{"formula": "zincblende BeO with 33.3% Mg cation substitution", "case": "stress-free, Be32Mg16O48 SQS supercell, one configuration", "xc": "r2SCAN+rVV10", "ECN of Be": 3.9, "mean bond length at Be sites [Å]": 1.674, "ECN of Mg": 4.0, "mean bond length at Mg sites [Å]": 1.919, "ECN of O": 3.5, "mean bond length at O sites [Å]": 1.714}
{"formula": "a (111) superlattice of rock-salt MgO and BeO", "case": "4 and 2 cation planes in turn, stress-free, space group P21/m", "xc": "r2SCAN+rVV10", "remark": "not checked against measurements", "ECoN(Be)": 3.6, "Δr_max(Be) from the ideal site [Å]": 1.30, "Δr_max(O) from the ideal site [Å]": 1.22}
{"formula": "polar orthorhombic (Pca21) Hf0.5Zr0.5O2 with Be on 3.12% of the cation sites and compensating vacancies on 1.56% of the O sites", "case": "clamped to the polar phase's (111) plane at 0% biaxial strain, in its own lowest orientation, one quasi-random Zr16Hf15BeO63 cell", "xc": "r2SCAN+rVV10", "ECN of Be": 3.0, "mean bond length at Be sites [Å]": 1.565, "ECN of Hf": 6.7, "mean bond length at Hf sites [Å]": 2.128, "ECN of Zr": 6.6, "mean bond length at Zr sites [Å]": 2.142}
{"formula": "beryllium-doped o-HfO2 (Pbcn), dopant content 3.12% of cation sites, compensating oxygen-vacancy content 1.56% of oxygen sites", "case": "film constrained in plane to the (111) net of the polar phase, biaxially strained by +2%, own lowest-energy orientation, alloy modeled by one Hf31BeO63 SQS", "xc": "r2SCAN+rVV10", "ECN of Be": 3.0, "mean bond length at Be sites [Å]": 1.558, "ECN of Hf": 5.8, "mean bond length at Hf sites [Å]": 2.085, "ECN of O": 2.8, "mean bond length at O sites [Å]": 2.061}